First-principles data

| Formula | Method | Remark | Result |
|---|---|---|---|
| amorphous HfMgLaOx (Hf:Mg:La = 55:40:5) | r2SCAN+rVV10 | a learned potential made the glass | mass density (ρ) 7.316 g/cc; Young's modulus (Y) 130 GPa; average number of nearest neighbors per cation 5.73; mean bond length ⟨d⟩ 2.097 Å; formation energy per atom (E_form) -3.46 eV per atom |
| amorphous SiAlZrOx (Si:Al:Zr = 50:32:18) | r2SCAN+rVV10 | a learned potential made the glass | mass density (ρ) 3.098 g/cc; Young's modulus (Y) 97.1 GPa; average number of nearest neighbors per cation 4.48; mean bond length ⟨d⟩ 1.796 Å; formation energy per atom (E_form) -3.13 eV per atom |
| amorphous Fe66B13Co11Mo10 | r2SCAN | a learned potential made the glass | mass density (ρ) 7.919 g/cc; mean coordination number 12.4; mean bond length ⟨d⟩ 2.538 Å; formation energy per atom (E_form) 0.109 eV per atom |
| amorphous SnAlGaOx (Sn:Al:Ga = 58:31:11) | r2SCAN+rVV10 | a learned potential made the glass | mass density (ρ) 5.669 g/cc; Young's modulus (Y) 150 GPa; average number of nearest neighbors per cation 5.43; mean bond length ⟨d⟩ 1.983 Å; formation energy per atom (E_form) -2.18 eV per atom |
| amorphous Si:H (24 at.% H, 2.107 g/cm3) | r2SCAN with HSE06's shift | a learned potential made the glass; this method failed a lab check: refractive index | refractive index at a wavelength of 633 nm 3.791 |
| amorphous Hf76Ta19Si5 oxide | r2SCAN with HSE06's shift | a learned potential made the glass | calculated Tauc band gap 5.17 eV; refractive index at a wavelength of 633 nm 2.067 |
| amorphous Ge–As–Se–S (5 at.% Ge, 12 at.% As, 56.4 at.% Se and 26.6 at.% S) | r2SCAN+D3 | a learned potential made the glass | formation energy per atom (ΔE_f) 0.0159 eV per atom |
| amorphous Hf-Sc-Al-O-N (cation ratio Hf:Sc:Al = 44:31:25, N/(N+O) = 0.28) | r2SCAN | a learned potential made the glass | static relative permittivity ε_r 19.6 |
| amorphous Sb24As12Ge11.5Se52.5 | HSE06 | a learned potential made the glass | calculated band gap E_g excluding band-tail states 1.84 eV |
| amorphous Ge49Sb17Se34 | r2SCAN+rVV10 | a learned potential made the glass | mass density (ρ) 5.150 g/cc; Young's modulus (Y) 39.6 GPa; mean coordination number 3.19; mean bond length ⟨d⟩ 2.542 Å; formation energy per atom (E_form) -0.0212 eV per atom |
| amorphous TaZnZrOx (Ta:Zn:Zr = 66:17:17) | r2SCAN+rVV10 | a learned potential made the glass | mass density (ρ) 7.207 g/cc; Young's modulus (Y) 94.7 GPa; average number of nearest neighbors per cation 5.68; mean bond length ⟨d⟩ 2.008 Å; formation energy per atom (E_form) -2.98 eV per atom |
| amorphous TaAlHfOx (Ta:Al:Hf = 34:33:33) | r2SCAN with HSE06's shift | a learned potential made the glass | calculated Tauc band gap 4.96 eV; refractive index at a wavelength of 633 nm 1.971 |
| amorphous Ga–Ge–Te (28 at.% Ga, 31 at.% Ge and 41 at.% Te) | r2SCAN+rVV10 | a learned potential made the glass | mass density (ρ) 5.410 g/cc; Young's modulus (Y) 43.2 GPa; mean coordination number 3.45; mean bond length ⟨d⟩ 2.616 Å; formation energy per atom (E_form) -0.0964 eV per atom |
| melt-quenched amorphous Ti-Zr-O (cation ratio Ti:Zr = 54:46) | r2SCAN with HSE06's shift | a learned potential made the glass | calculated Tauc band gap 4.23 eV; refractive index at a wavelength of 633 nm 2.321 |
| amorphous ZnAlSnOx (Zn:Al:Sn = 66:19:15) | r2SCAN | a learned potential made the glass | static relative permittivity ε_r 12.6 |
| amorphous Si-Ti-O-N (cation ratio Si:Ti = 91:9, N/(N+O) = 0.1) | HSE06 | a learned potential made the glass | calculated band gap E_g including band-tail states 3.86 eV |